Simulation summary

TiV2N (space group P4/nmm), neutral vanadium antisite on the Ti site, 32-atom host supercell, chemical potentials taken from the elemental phases by DFT (PBEsol) -> formation energy 1.15 eV
Hf2PtS4Se2 (space group P3m1) by DD-r2SCANH -> theoretical widest gap near the Fermi level 1.278 eV, theoretical gap between filled and empty levels 1.278 eV
6H-BaRuO3 (space group P63/mmc), S_O (site 2 of 2), 1 out of 18 by HSE06 hybrid DFT -> density of states within about 0.4 eV of the Fermi level 0.363 states/eV per atom
Ta6WC7 (space group C2/m), neutral C vacancy (site 3 of 4), 56-atom cell by r2SCAN meta-GGA -> mean outward shift of the defect site's first shell of neighbours 0.030 Å, largest shift of a host atom 0.131 Å
BaSbAsP (space group C2) by DFT (PBEsol) -> volume 27.5 Å³ per atom
CdI2 (space group R-3m), sheet, 4 layers by SCAN+rVV10 -> electron affinity 3.91 eV
(100)-oriented KMoPO5Cl surface (space group P4/nmm), 12.9 Å slab by r2SCAN+rVV10 -> net magnetic moment 0.11 μB per atom
(110)-oriented ZrCoNiSn surface (space group F-43m), 4.4 Å slab by r2SCAN meta-GGA -> surface energy 1.49 J/m²